* Sr2NI (space group R-3m): r²SCAN+rVV10 one-dimensional rms displacement of Sr atoms at 0 K 0.042 Å, one-dimensional rms displacement of N atoms at 0 K 0.067 Å, one-dimensional rms displacement of I atoms at 0 K 0.041 Å